gas-phase reaction FeF2 → FeF + F / PBE0-D3(BJ) / Fe-F bond length to the leaving ligand in the reactant: 1.748 angstrom / summed Wiberg-Mayer bond order to the departing ligand: 0.54 / relaxed force constant (1/compliance constant) of the scissile bond: 406 N/m / Σq_Bader over the atoms of the leaving ligand, reactant state: -0.72 e / ΔE_elec for dissociation into unrelaxed fragments: 548 kJ/mol